Sc at the Σ9 (114)[1-10] symmetric tilt grain boundary in bcc Mo, substituting for Mo, 4.75 solute atoms per nm²
functional: r²SCAN
shortest Sc-Mo contact: 2.72 Å
net Bader charge of the Sc solute atom: 1.52 e
normal expansion relative to the clean grain boundary: 0.15 Å